Computed values

## NiIr₂ (001) surface (I4/mmm), d_slab = 5.4 Å
vdW-DF-C09 results
electron work function: 5.59 eV

## TiWNb₂O₈ (010) surface (Cmmm), d_slab = 10.3 Å
HSE06 results
electron work function: 4.00 eV

## TiMoSe4, As substituting for Se (next to 1 Mo and 2 Ti) in a sheet, 4.17% As
HSEsol results
electron work function: 5.68 eV

## NiPt₅Fe₄ (101) surface (P4/mmm), d_slab = 10.6 Å
HSE06 results
electron work function: 4.52 eV

## CaSrSi₄ (11-20) surface (P-3m1), d_slab = 5.9 Å
r2SCAN results
remark: doubtful
electron work function: 3.69 eV

## Ga₂Cu₄Au₅ (100) surface (C2/m), d_slab = 4.3 Å
r2SCAN results
electron work function: 4.71 eV

## Cu3Sn, (111) film, about 9 Å thick
LDA results
electron work function: 4.78 eV

## Ga₂ZrSc₂ (100) surface (P4/mbm), d_slab = 11.4 Å
HSE06 results
electron work function: 3.60 eV